Calculated properties

formula, case, functional, remark, result
a-Al2O3 (7.2 OH/nm²), "reaction O-H* + MoO2Cl2 → O-MoO2Cl* + HCl at a full inhibitor layer of phenol (bound by phenol + OH* → C6H5O* + H2O; 3.6 per nm²), less one molecule per cell,, cell footprint 1.11 nm²", r2SCAN+rVV10, not checked against measurements; one patch of a glass that a learned potential made; the slab has a lower form, transition-state energy (relative to the separated reactants) -0.05 eV; activation barrier (from the adsorbed state) 1.02 eV; reaction energy (from the separated reactants to the adsorbed products) -0.46 eV; reaction energy (from the separated reactants to the separated products) -0.02 eV
organosilica glass (SiCOH) with equimolar CH3 and Si (model composition Si22C22O33H66), "reaction Si-CH3 + HF → Si-F + CH4 of one molecule with one Si-CH3 bond, site selected for a low-lying product state, Si–C distance 1.85 Å, first shell of 3 O and 1 C for the attacked Si, 3 H and 1 Si for the leaving C, Si–C–neighbor angles 110°, 110°, 113°", r2SCAN+rVV10, "barely checked against measurements; the glass is a bond-switching model; probably about 0.2 eV too low, to judge by coupled cluster on molecules", transition-state energy (relative to the free gas and the empty glass) 1.48 eV; activation barrier (from the molecule's lowest state beside the bond) 1.85 eV